With r²SCAN, we obtain for intermetallic Co₃Ag₃Sn₂ [No. 160] (nonmagnetic calculation) a calculated band gap of 0.00 eV.